First-principles data

Si diffusion along the coincidence interface of Rh(111) with β-Si3N4(0001), matched at 25:3 surface cells, rotated by 30°, Si3N4 strained by 2% and 2% by r2SCAN (remark: this method missed its lab check; an idealized interface) => energy of the substitutional Si above the most stable state of Si there 0.00 eV, energy of the pair of substitutional Si and a vacancy on Rh sites above the most stable state of Si there 0.95 eV, energy of the Si interstitial or interstitialcy above the most stable state of Si there 0.90 eV